Calculated properties

Crystal	Symmetry	System	Theory	Result
Co$_{3}$Ni$_{2}$	P4/mmm, no. 123	+1.5% biaxial strain in the (110) plane	PBEsol+SOC	electronic density of states near the Fermi level (within about 0.2 eV) 1.113 states/eV per atom; max. atomic spin moment m$_{s}$ 1.689 μ_B; magnitude of the largest atomic orbital magnetic moment 0.073 μ_B
beta-zirconium monosilicide	-	+2.25% uniaxial strain along [100], other dimensions held	HISS	electronic density of states near the Fermi level (within about 0.2 eV) 0.224 states/eV per atom; average Fermi velocity 5.306 10⁵ m/s; strain energy per atom 6.696 meV per atom; applied uniaxial stress (σ > 0 for tension) 5.516 GPa